Relaxed structures from a DFT study of these cases, among others:
- the reaction Al(C2H5)2* + F* + C2H6(g) → Al(C2H5)3* + HF(g) at a top Al atom (originally bonded to 6 F) on α-AlF3(01-12) at its sixfold site
- the reaction Al(C2H5)3* → Al vacancy + Al(C2H5)3(g) at a top Al atom (originally bonded to 6 F) on α-AlF3(01-12) at its sixfold site
- the reaction Al* + 3 F* → Al vacancy + AlF3(g) at a top Al atom (originally bonded to 6 F) on α-AlF3(01-12) at its sixfold site
- the reaction Al* + 3 F* + 3 C2H6(g) → Al vacancy + Al(C2H5)3(g) + 3 HF(g) at a top Al atom (originally bonded to 6 F) on α-AlF3(01-12) at its sixfold site
- the vacancy left by removing a top Al atom (originally bonded to 6 F) and 3 F on α-AlF3(01-12) at its sixfold site
- the etch reaction AlF3(s) + 3 C2H6(g) → Al(C2H5)3(g) + 3 HF(g) of bulk AlF3 (R-3c)
- gaseous Al(C2H5)3
- the reaction Al(C2H5)2* + F* + Zn(C2H5)2(g) → Al(C2H5)3* + ZnF(C2H5)(g) at a top Al atom (originally bonded to 6 F) on α-AlF3(01-12) at its sixfold site

They can include metastable forms and reference structures, such as a clean host or a free molecule. Learned potentials proposed many of the starting structures, and made any amorphous part.

A slab (Al48C6F141H15), relaxed in r2SCAN+rVV10 with the first 56 atoms held:
210
Lattice="13.872 0 0 0.5614 13.8607 0 0 0 30" pbc="T T F"
F 6.68 0.451 6
F 13.616 0.451 6.001
F 3.353 3.916 6
F 10.285 3.914 6.001
F 6.958 7.379 6.001
F 13.898 7.383 6
F 3.633 10.847 6
F 10.57 10.849 6
F 1.965 0.369 7.363
F 8.901 0.369 7.363
F 3.991 1.794 7.396
F 10.927 1.794 7.397
F 5.574 3.834 7.363
F 12.509 3.834 7.362
F 0.663 5.26 7.395
F 7.6 5.259 7.396
F 2.246 7.3 7.363
F 9.181 7.299 7.362
F 4.272 8.725 7.396
F 11.207 8.725 7.395
F 5.854 10.765 7.363
F 12.791 10.765 7.363
F 0.944 12.19 7.396
F 7.88 12.19 7.396
Al 0.153 0.141 7.579
Al 7.089 0.141 7.579
Al 3.762 3.606 7.579
Al 10.697 3.606 7.58
Al 0.434 7.072 7.579
Al 7.37 7.071 7.579
Al 4.042 10.536 7.579
Al 10.978 10.537 7.579
Al 3.605 0.18 7.966
Al 10.541 0.18 7.967
Al 0.277 3.646 7.966
Al 7.214 3.645 7.967
Al 3.886 7.111 7.966
Al 10.822 7.111 7.965
Al 0.559 10.576 7.966
Al 7.494 10.576 7.966
F 6.93 1.913 8.076
F 13.866 1.913 8.076
F 2.002 3.298 8.083
F 8.938 3.297 8.086
F 3.603 5.378 8.076
F 10.539 5.378 8.075
F 5.611 6.763 8.085
F 12.546 6.763 8.082
F 7.211 8.843 8.075
F 14.147 8.843 8.077
F 2.283 10.227 8.084
F 9.219 10.228 8.083
F 3.883 12.308 8.076
F 10.819 12.308 8.077
F 5.891 13.693 8.084
F 12.827 13.693 8.084
F 4.145 3.345 9.429
F 11.079 3.362 9.432
F 0.812 6.797 9.418
F 7.741 6.796 9.426
F 4.424 10.272 9.417
F 11.328 10.251 9.444
F 1.115 13.745 9.433
F 7.997 13.745 9.436
F 3.332 0.616 9.626
F 10.248 0.591 9.618
F 6.86 4.109 9.584
F 13.848 4.064 9.618
F 3.575 7.535 9.617
F 10.505 7.504 9.627
F 7.185 11 9.613
F 14.107 11.007 9.605
F 12.42 0.612 10.836
F 2.41 10.999 10.835
F 11.5 12.375 10.832
F 0.686 2.02 10.916
F 7.595 2.025 10.862
F 2.145 4.082 10.895
F 9.061 4.073 10.857
F 4.28 5.491 10.895
F 5.733 7.529 10.902
F 12.662 7.512 10.882
F 0.951 8.938 10.853
F 7.859 8.933 10.876
F 9.337 10.978 10.937
F 4.56 12.429 10.891
F 5.478 0.62 10.986
F 11.194 5.467 10.961
Al 3.884 3.75 11.142
Al 0.544 7.209 11.128
Al 7.486 7.208 11.137
Al 4.149 10.687 11.127
Al 0.261 0.277 11.166
Al 7.239 0.268 11.178
Al 10.819 3.712 11.169
Al 7.347 3.752 11.246
Al 11.103 10.681 11.194
Al 0.418 3.746 11.35
Al 0.693 10.675 11.323
Al 7.617 10.675 11.341
Al 10.719 0.242 11.391
Al 3.745 0.292 11.372
Al 4.012 7.225 11.354
Al 10.953 7.21 11.374
F 10.419 2.035 11.593
F 3.499 2.062 11.635
F 5.612 3.431 11.605
F 12.542 3.421 11.626
F 7.099 5.501 11.603
F 14.04 5.511 11.606
F 2.264 6.892 11.617
F 9.192 6.888 11.629
F 3.762 8.985 11.615
F 10.709 8.964 11.641
F 12.831 10.319 11.601
F 5.855 10.355 11.589
F 7.361 12.436 11.617
F 14.333 12.429 11.612
F 2.558 13.832 11.631
F 9.492 13.792 11.576
F 13.827 0.719 12.924
F 10.456 4.123 12.938
F 3.667 4.228 12.908
F 7.174 7.591 12.913
F 14.094 7.675 12.863
F 3.827 11.163 12.865
F 7.072 0.787 12.963
F 7.73 3.513 12.98
F 7.932 10.29 13.036
F 1.167 10.368 13.014
F 10.832 11.124 12.955
F 11.671 13.79 12.995
F 4.123 0.029 13.108
F 0.871 3.51 13.052
F 11.315 6.945 13.114
F 4.4 6.959 13.083
F 12.992 11.032 14.215
F 8.026 12.477 14.167
F 12.697 4.256 14.256
F 1.213 12.552 14.35
F 4.287 2.184 14.413
F 0.981 5.644 14.405
F 2.377 7.609 14.407
F 4.502 9.096 14.428
F 5.955 11.019 14.395
F 2.121 0.663 14.482
Al 0.631 7.364 14.509
F 9.285 7.491 14.485
F 11.48 9.053 14.511
Al 4.225 10.843 14.514
Al 7.318 0.32 14.641
Al 0.37 0.437 14.588
Al 3.949 3.896 14.573
Al 10.978 3.886 14.59
Al 7.548 7.382 14.577
Al 7.522 3.787 14.667
F 7.75 5.572 14.722
Al 11.239 10.816 14.662
F 5.759 4.127 14.77
Al 0.812 10.806 14.794
Al 7.742 10.813 14.827
Al 3.875 0.42 14.934
F 11.277 2.301 14.926
Al 0.513 3.909 14.855
Al 4.111 7.37 14.91
Al 11.096 7.327 14.958
F 9.49 10.481 14.966
F 5.667 0.11 15.145
F 0.233 2.137 15.053
F 7.139 2.151 15.116
F 2.337 3.583 15.133
F 3.836 5.555 15.131
F 12.901 7.012 15.13
F 5.913 7.062 15.133
F 0.501 9.008 15.085
F 2.609 10.518 15.092
F 9.179 3.653 15.174
F 10.792 5.521 15.194
F 7.422 9.009 15.174
F 4.125 12.481 15.165
F 8.763 0.313 15.438
F 12.832 0.107 15.551
H 11.157 12.94 15.794
C 11.422 11.982 16.279
F 0.191 4.32 16.44
F 0.504 11.169 16.401
F 7.463 11.319 16.398
F 3.651 0.904 16.514
F 3.829 7.74 16.509
H 12.498 11.819 16.456
F 10.773 7.698 16.552
H 1.751 13.261 16.823
H 10.022 1.5 16.878
Al 12.537 13.745 17.173
H 12.128 2.954 17.316
H 9.499 11.854 17.29
H 0.895 1.059 17.425
C 10.546 11.646 17.496
C 0.935 0.001 17.707
C 10.727 1.293 17.681
H 10.633 10.59 17.753
C 11.468 2.573 18.102
C 14.058 13.368 18.342
H 10.779 3.381 18.369
H 10.814 12.211 18.398
H 2.363 13.764 18.364
H 10.127 0.93 18.525
H 14.158 12.313 18.605
H 12.106 2.411 18.974
H 13.334 0.046 19.283

A slab (Al48C6F141H15), relaxed in r2SCAN+rVV10 with the first 56 atoms held:
210
Lattice="13.872 0 0 0.5614 13.8607 0 0 0 30" pbc="T T F"
F 6.68 0.451 6
F 13.616 0.451 6.001
F 3.353 3.916 6
F 10.285 3.914 6.001
F 6.958 7.379 6.001
F 13.898 7.383 6
F 3.633 10.847 6
F 10.57 10.849 6
F 1.965 0.369 7.363
F 8.901 0.369 7.363
F 3.991 1.794 7.396
F 10.927 1.794 7.397
F 5.574 3.834 7.363
F 12.509 3.834 7.362
F 0.663 5.26 7.395
F 7.6 5.259 7.396
F 2.246 7.3 7.363
F 9.181 7.299 7.362
F 4.272 8.725 7.396
F 11.207 8.725 7.395
F 5.854 10.765 7.363
F 12.791 10.765 7.363
F 0.944 12.19 7.396
F 7.88 12.19 7.396
Al 0.153 0.141 7.579
Al 7.089 0.141 7.579
Al 3.762 3.606 7.579
Al 10.697 3.606 7.58
Al 0.434 7.072 7.579
Al 7.37 7.071 7.579
Al 4.042 10.536 7.579
Al 10.978 10.537 7.579
Al 3.605 0.18 7.966
Al 10.541 0.18 7.967
Al 0.277 3.646 7.966
Al 7.214 3.645 7.967
Al 3.886 7.111 7.966
Al 10.822 7.111 7.965
Al 0.559 10.576 7.966
Al 7.494 10.576 7.966
F 6.93 1.913 8.076
F 13.866 1.913 8.076
F 2.002 3.298 8.083
F 8.938 3.297 8.086
F 3.603 5.378 8.076
F 10.539 5.378 8.075
F 5.611 6.763 8.085
F 12.546 6.763 8.082
F 7.211 8.843 8.075
F 14.147 8.843 8.077
F 2.283 10.227 8.084
F 9.219 10.228 8.083
F 3.883 12.308 8.076
F 10.819 12.308 8.077
F 5.891 13.693 8.084
F 12.827 13.693 8.084
F 4.151 3.341 9.422
F 11.077 3.333 9.426
F 0.806 6.831 9.434
F 7.736 6.789 9.421
F 4.408 10.274 9.413
F 1.139 13.732 9.388
F 11.324 10.283 9.469
F 8.029 13.737 9.454
F 3.305 0.627 9.609
F 10.207 0.559 9.631
F 6.917 4.048 9.621
F 13.845 4.111 9.6
F 3.577 7.529 9.62
F 10.518 7.522 9.625
F 7.179 11.005 9.608
F 14.082 10.999 9.603
F 12.403 0.615 10.71
F 0.728 2.056 10.767
F 2.383 11.009 10.837
F 7.613 1.987 10.918
F 9.084 4.025 10.906
F 2.161 4.096 10.872
F 4.289 5.489 10.908
F 11.215 5.468 10.897
F 5.725 7.523 10.904
F 12.663 7.528 10.911
F 7.853 8.921 10.853
F 0.926 8.97 10.937
F 9.328 10.969 10.926
F 4.526 12.427 10.888
F 11.481 12.389 10.949
F 5.463 0.572 10.956
Al 0.272 0.331 11.079
Al 3.901 3.749 11.134
Al 7.482 7.187 11.138
Al 4.125 10.679 11.121
Al 7.251 0.25 11.189
Al 10.846 3.719 11.151
Al 0.542 7.218 11.159
Al 11.069 10.662 11.232
Al 3.724 0.294 11.325
Al 0.444 3.758 11.321
Al 7.605 10.648 11.333
Al 0.658 10.726 11.326
Al 10.757 0.257 11.379
Al 7.366 3.724 11.352
Al 4.01 7.219 11.367
Al 10.954 7.193 11.378
F 14.3 12.498 11.544
F 3.504 2.048 11.62
F 10.488 2.008 11.634
F 5.609 3.404 11.6
F 12.574 3.4 11.586
F 7.105 5.485 11.605
F 14.044 5.511 11.606
F 2.262 6.896 11.615
F 9.197 6.871 11.609
F 3.75 8.985 11.613
F 5.837 10.363 11.568
F 12.799 10.361 11.631
F 7.4 12.416 11.618
F 2.538 13.858 11.61
F 10.699 8.952 11.663
F 9.549 13.826 11.709
F 13.761 0.934 12.716
F 6.918 0.689 12.938
F 3.633 4.176 12.886
F 10.574 4.159 12.884
F 7.175 7.612 12.883
F 14.11 7.622 12.91
F 3.791 11.148 12.856
F 0.855 3.499 13.031
F 7.917 10.284 13.024
F 1.067 10.576 13.044
F 10.731 11.105 13.008
F 12.061 13.818 13.03
F 4.019 0.009 13.103
F 7.714 3.455 13.072
F 11.313 6.904 13.108
F 4.357 6.977 13.104
Al 12.861 0.636 14.204
F 11.544 2.075 14.223
F 5.884 10.862 14.288
F 12.806 10.97 14.274
F 7.905 12.428 14.303
F 0.526 12.892 14.313
F 12.726 4.17 14.399
F 4.367 2.092 14.459
Al 4.003 3.838 14.534
Al 11.02 3.752 14.522
F 7.855 5.536 14.453
Al 7.542 7.269 14.538
F 2.349 7.523 14.515
F 9.28 7.489 14.489
Al 4.143 10.812 14.513
Al 7.374 0.318 14.582
F 5.745 4.07 14.56
F 0.912 5.585 14.572
Al 0.604 7.352 14.58
F 11.381 8.975 14.558
F 4.302 9.078 14.574
Al 11.084 10.703 14.73
F 9.024 0.306 14.817
Al 7.612 10.7 14.835
Al 0.642 11.007 14.795
Al 4.012 0.339 14.851
F 0.095 1.914 14.89
Al 0.558 3.725 14.881
Al 7.565 3.771 14.917
F 2.371 3.445 15.04
F 9.369 3.353 14.968
Al 11.044 7.221 14.977
Al 4.095 7.272 14.975
F 0.505 9.065 15.046
F 9.351 10.378 15.001
F 2.469 10.821 15.038
F 7.193 2.009 15.096
F 10.772 5.409 15.132
F 3.805 5.468 15.135
F 5.898 6.952 15.08
F 7.341 8.904 15.139
F 12.863 7.019 15.17
F 4.294 12.439 15.169
F 5.703 0.12 15.294
F 12.213 0.224 15.767
F 2.72 0.76 15.777
H 10.77 12.768 15.948
F 7.263 11.168 16.409
F 14.243 11.319 16.412
C 11.174 11.837 16.387
H 11.585 2.769 16.502
F 0.29 3.939 16.511
F 7.428 4.137 16.536
H 12.263 11.829 16.548
F 10.736 7.549 16.584
F 3.874 7.594 16.592
H 9.407 1.375 16.876
C 10.994 2.729 17.439
H 9.309 11.34 17.411
Al 12.002 13.719 17.364
H 10.325 3.592 17.477
C 10.235 1.394 17.587
C 10.379 11.347 17.611
H 10.676 10.334 17.883
H 11.758 2.874 18.205
H 14.288 13.53 18.334
H 10.532 11.962 18.509
H 9.779 1.382 18.582
C 13.308 13.208 18.71
H 13.391 12.12 18.786
H 12.429 1.053 20.054
C 13.047 13.823 20.093
H 12.104 13.472 20.52
H 13.834 13.57 20.808

A slab (Al48C6F141H15), relaxed in r2SCAN+rVV10 with the first 56 atoms held:
210
Lattice="13.872 0 0 0.5614 13.8607 0 0 0 30" pbc="T T F"
F 6.68 0.451 6
F 13.616 0.451 6.001
F 3.353 3.916 6
F 10.285 3.914 6.001
F 6.958 7.379 6.001
F 13.898 7.383 6
F 3.633 10.847 6
F 10.57 10.849 6
F 1.965 0.369 7.363
F 8.901 0.369 7.363
F 3.991 1.794 7.396
F 10.927 1.794 7.397
F 5.574 3.834 7.363
F 12.509 3.834 7.362
F 0.663 5.26 7.395
F 7.6 5.259 7.396
F 2.246 7.3 7.363
F 9.181 7.299 7.362
F 4.272 8.725 7.396
F 11.207 8.725 7.395
F 5.854 10.765 7.363
F 12.791 10.765 7.363
F 0.944 12.19 7.396
F 7.88 12.19 7.396
Al 0.153 0.141 7.579
Al 7.089 0.141 7.579
Al 3.762 3.606 7.579
Al 10.697 3.606 7.58
Al 0.434 7.072 7.579
Al 7.37 7.071 7.579
Al 4.042 10.536 7.579
Al 10.978 10.537 7.579
Al 3.605 0.18 7.966
Al 10.541 0.18 7.967
Al 0.277 3.646 7.966
Al 7.214 3.645 7.967
Al 3.886 7.111 7.966
Al 10.822 7.111 7.965
Al 0.559 10.576 7.966
Al 7.494 10.576 7.966
F 6.93 1.913 8.076
F 13.866 1.913 8.076
F 2.002 3.298 8.083
F 8.938 3.297 8.086
F 3.603 5.378 8.076
F 10.539 5.378 8.075
F 5.611 6.763 8.085
F 12.546 6.763 8.082
F 7.211 8.843 8.075
F 14.147 8.843 8.077
F 2.283 10.227 8.084
F 9.219 10.228 8.083
F 3.883 12.308 8.076
F 10.819 12.308 8.077
F 5.891 13.693 8.084
F 12.827 13.693 8.084
F 4.146 3.345 9.429
F 11.079 3.36 9.432
F 0.813 6.798 9.417
F 7.74 6.795 9.426
F 4.424 10.273 9.416
F 11.329 10.251 9.442
F 1.116 13.747 9.435
F 7.997 13.745 9.438
F 3.331 0.614 9.628
F 10.246 0.592 9.62
F 6.859 4.108 9.584
F 13.847 4.065 9.617
F 3.577 7.535 9.618
F 10.504 7.507 9.625
F 7.184 11.001 9.612
F 14.105 11.01 9.603
F 12.419 0.615 10.834
F 0.951 8.941 10.846
F 2.41 11.001 10.832
F 11.497 12.375 10.829
F 0.682 2.022 10.921
F 7.595 2.023 10.862
F 2.146 4.083 10.89
F 9.062 4.071 10.85
F 4.28 5.491 10.897
F 5.733 7.527 10.904
F 12.662 7.516 10.879
F 7.858 8.931 10.876
F 9.337 10.978 10.93
F 4.557 12.431 10.896
F 5.477 0.617 10.992
F 11.196 5.47 10.951
Al 3.885 3.75 11.141
Al 0.545 7.213 11.127
Al 7.487 7.206 11.138
Al 4.148 10.687 11.126
Al 0.257 0.278 11.167
Al 7.239 0.268 11.18
Al 10.819 3.715 11.167
Al 7.349 3.751 11.245
Al 11.102 10.681 11.191
Al 0.418 3.752 11.346
Al 0.692 10.677 11.319
Al 7.618 10.674 11.34
Al 10.72 0.242 11.394
Al 3.742 0.292 11.377
Al 4.012 7.225 11.355
Al 10.955 7.211 11.372
F 10.423 2.036 11.6
F 3.498 2.063 11.635
F 5.614 3.429 11.604
F 12.542 3.426 11.627
F 7.101 5.498 11.603
F 14.039 5.517 11.602
F 2.264 6.894 11.616
F 9.194 6.886 11.626
F 3.762 8.985 11.614
F 10.708 8.965 11.639
F 12.83 10.321 11.599
F 5.855 10.356 11.588
F 7.363 12.435 11.618
F 14.331 12.431 11.608
F 2.553 13.838 11.639
F 9.494 13.795 11.583
F 13.808 0.72 12.932
F 10.454 4.145 12.928
F 3.67 4.222 12.908
F 7.177 7.586 12.913
F 14.096 7.684 12.86
F 3.825 11.16 12.862
F 7.068 0.788 12.964
F 0.876 3.522 13.044
F 7.739 3.51 12.979
F 7.942 10.29 13.033
F 1.164 10.367 13.008
F 10.827 11.122 12.952
F 11.687 13.771 12.993
F 4.111 0.037 13.118
F 11.319 6.948 13.111
F 4.398 6.959 13.084
F 12.988 11.025 14.216
F 8.025 12.478 14.17
F 12.699 4.266 14.262
F 1.18 12.561 14.316
F 4.285 2.179 14.444
F 0.984 5.655 14.387
F 2.38 7.615 14.415
F 4.507 9.092 14.434
F 5.958 11.014 14.369
F 2.113 0.651 14.524
Al 0.632 7.372 14.507
F 9.287 7.488 14.479
F 11.471 9.055 14.519
Al 4.229 10.838 14.508
Al 7.32 0.321 14.641
Al 0.368 0.446 14.591
Al 3.954 3.894 14.573
Al 10.982 3.875 14.574
Al 7.551 7.377 14.578
Al 7.531 3.784 14.666
F 7.761 5.566 14.733
Al 11.234 10.821 14.66
F 11.281 2.267 14.806
Al 0.52 3.923 14.844
F 5.765 4.127 14.752
Al 0.813 10.814 14.787
Al 7.738 10.811 14.823
Al 4.113 7.367 14.914
Al 3.877 0.41 14.954
F 0.216 2.154 15.019
Al 11.096 7.321 14.957
F 9.487 10.491 14.976
F 7.138 2.153 15.121
F 2.338 3.583 15.121
F 3.839 5.551 15.134
F 12.902 7.016 15.127
F 5.917 7.055 15.131
F 0.5 9.015 15.087
F 2.608 10.521 15.074
F 5.671 0.11 15.153
F 9.191 3.636 15.169
F 10.791 5.511 15.185
F 7.424 9.006 15.169
F 4.135 12.47 15.166
F 8.773 0.32 15.422
H 11.311 12.986 15.726
F 13.14 0.094 15.891
C 11.443 12.02 16.249
F 0.219 4.342 16.431
F 0.53 11.193 16.394
F 7.433 11.315 16.39
F 3.64 0.862 16.54
F 3.837 7.734 16.514
H 12.49 11.767 16.484
F 10.767 7.683 16.552
H 10.144 1.443 16.778
H 12.289 2.88 17.128
H 9.456 12.062 17.138
Al 12.565 13.658 17.345
C 10.473 11.808 17.422
C 10.816 1.321 17.626
H 10.481 10.765 17.741
C 11.568 2.63 17.911
H 10.889 3.485 18.019
H 10.706 12.403 18.315
H 10.174 1.082 18.484
H 0.549 12.287 18.46
H 12.145 2.583 18.838
C 13.707 13.04 18.796
H 13.749 0.064 19.05
H 12.467 11.609 19.887
C 12.982 12.557 20.061
H 12.231 13.273 20.406
H 13.674 12.396 20.891

A slab (Al48C6F141H15), relaxed in r2SCAN+rVV10 with the first 56 atoms held:
210
Lattice="13.872 0 0 0.5614 13.8607 0 0 0 30" pbc="T T F"
F 6.68 0.451 6
F 13.616 0.451 6.001
F 3.353 3.916 6
F 10.285 3.914 6.001
F 6.958 7.379 6.001
F 13.898 7.383 6
F 3.633 10.847 6
F 10.57 10.849 6
F 1.965 0.369 7.363
F 8.901 0.369 7.363
F 3.991 1.794 7.396
F 10.927 1.794 7.397
F 5.574 3.834 7.363
F 12.509 3.834 7.362
F 0.663 5.26 7.395
F 7.6 5.259 7.396
F 2.246 7.3 7.363
F 9.181 7.299 7.362
F 4.272 8.725 7.396
F 11.207 8.725 7.395
F 5.854 10.765 7.363
F 12.791 10.765 7.363
F 0.944 12.19 7.396
F 7.88 12.19 7.396
Al 0.153 0.141 7.579
Al 7.089 0.141 7.579
Al 3.762 3.606 7.579
Al 10.697 3.606 7.58
Al 0.434 7.072 7.579
Al 7.37 7.071 7.579
Al 4.042 10.536 7.579
Al 10.978 10.537 7.579
Al 3.605 0.18 7.966
Al 10.541 0.18 7.967
Al 0.277 3.646 7.966
Al 7.214 3.645 7.967
Al 3.886 7.111 7.966
Al 10.822 7.111 7.965
Al 0.559 10.576 7.966
Al 7.494 10.576 7.966
F 6.93 1.913 8.076
F 13.866 1.913 8.076
F 2.002 3.298 8.083
F 8.938 3.297 8.086
F 3.603 5.378 8.076
F 10.539 5.378 8.075
F 5.611 6.763 8.085
F 12.546 6.763 8.082
F 7.211 8.843 8.075
F 14.147 8.843 8.077
F 2.283 10.227 8.084
F 9.219 10.228 8.083
F 3.883 12.308 8.076
F 10.819 12.308 8.077
F 5.891 13.693 8.084
F 12.827 13.693 8.084
F 4.144 3.345 9.43
F 11.08 3.357 9.427
F 0.812 6.798 9.418
F 7.741 6.795 9.425
F 4.425 10.274 9.417
F 11.33 10.251 9.44
F 1.116 13.748 9.434
F 7.993 13.747 9.443
F 3.337 0.613 9.63
F 10.248 0.593 9.619
F 6.854 4.105 9.584
F 13.847 4.064 9.617
F 3.576 7.533 9.618
F 10.504 7.511 9.624
F 7.185 11.002 9.613
F 14.107 11.009 9.603
F 12.42 0.615 10.835
F 9.058 4.069 10.84
F 0.952 8.939 10.846
F 2.412 11.001 10.833
F 11.502 12.375 10.827
F 0.682 2.021 10.925
F 7.594 2.022 10.87
F 2.144 4.083 10.891
F 4.278 5.489 10.902
F 11.195 5.471 10.939
F 5.733 7.527 10.903
F 12.662 7.517 10.881
F 7.859 8.932 10.877
F 9.338 10.978 10.928
F 4.561 12.431 10.899
F 5.48 0.618 11.013
Al 3.882 3.749 11.144
Al 0.545 7.212 11.128
Al 7.487 7.206 11.137
Al 4.15 10.687 11.126
Al 0.258 0.276 11.167
Al 7.243 0.267 11.19
Al 10.816 3.716 11.158
Al 7.346 3.751 11.245
Al 11.104 10.68 11.188
Al 0.416 3.752 11.348
Al 0.694 10.674 11.318
Al 7.62 10.674 11.34
Al 10.722 0.241 11.392
Al 3.743 0.292 11.382
Al 4.012 7.225 11.356
Al 10.954 7.211 11.369
F 10.423 2.038 11.6
F 3.495 2.063 11.637
F 5.611 3.43 11.607
F 12.538 3.426 11.622
F 7.1 5.499 11.601
F 14.037 5.516 11.604
F 2.264 6.893 11.617
F 9.193 6.886 11.625
F 3.763 8.985 11.615
F 10.708 8.964 11.638
F 12.831 10.319 11.596
F 5.857 10.354 11.588
F 7.366 12.434 11.626
F 14.331 12.428 11.607
F 2.553 13.836 11.638
F 9.499 13.79 11.578
F 13.809 0.713 12.931
F 3.662 4.216 12.915
F 10.44 4.159 12.912
F 7.174 7.586 12.912
F 14.098 7.679 12.864
F 10.827 11.124 12.946
F 3.831 11.16 12.863
F 7.098 0.782 12.983
F 0.877 3.529 13.047
F 7.735 3.514 12.977
F 7.943 10.294 13.035
F 1.169 10.357 13.004
F 11.683 13.773 12.994
F 4.101 0.04 13.126
F 11.317 6.941 13.107
F 4.399 6.958 13.084
F 12.693 4.291 14.217
F 12.995 11.017 14.204
F 8.059 12.482 14.185
F 1.187 12.555 14.296
F 0.982 5.655 14.426
F 2.38 7.618 14.407
F 4.516 9.093 14.432
F 5.967 11.023 14.375
F 2.11 0.647 14.549
F 4.269 2.179 14.464
Al 0.632 7.375 14.513
F 9.285 7.488 14.473
F 11.477 9.05 14.498
Al 4.236 10.837 14.509
Al 0.366 0.436 14.592
Al 3.938 3.895 14.582
Al 10.982 3.895 14.55
Al 7.549 7.379 14.577
Al 11.238 10.812 14.648
Al 7.332 0.321 14.67
Al 7.525 3.788 14.664
F 5.756 4.127 14.749
F 7.756 5.568 14.736
F 11.302 2.295 14.802
Al 0.493 3.917 14.847
Al 0.82 10.814 14.781
Al 7.749 10.813 14.827
Al 4.113 7.369 14.912
Al 3.878 0.405 14.966
F 0.2 2.146 15.003
Al 11.094 7.325 14.951
F 9.494 10.472 14.97
F 5.673 0.105 15.146
F 7.137 2.158 15.122
F 2.319 3.591 15.14
F 3.832 5.554 15.136
F 12.898 7.022 15.127
F 5.915 7.056 15.13
F 0.504 9.017 15.097
F 2.614 10.516 15.07
F 9.192 3.639 15.15
F 10.79 5.518 15.186
F 7.422 9.007 15.17
F 4.136 12.466 15.17
F 8.741 0.325 15.532
H 11.279 12.971 15.759
F 13.151 0.069 15.898
C 11.45 11.992 16.244
F 13.997 4.301 16.428
F 0.541 11.214 16.384
F 7.452 11.315 16.396
H 12.509 11.758 16.439
F 3.832 7.739 16.511
F 10.764 7.698 16.542
F 3.656 0.844 16.557
H 10.463 1.587 16.723
H 9.501 11.972 17.215
C 10.533 11.721 17.446
Al 12.604 13.581 17.373
C 10.939 1.305 17.661
H 10.57 10.667 17.725
H 11.658 2.107 17.887
H 10.799 12.283 18.353
H 9.075 0.548 18.502
H 0.88 12.977 18.503
C 9.881 1.235 18.771
H 13.623 11.696 18.762
C 13.705 12.787 18.772
H 9.421 2.211 18.955
H 10.291 0.896 19.724
H 12.916 0.561 20.217
C 13.427 13.33 20.181
H 12.432 13.047 20.533
H 14.145 12.951 20.913
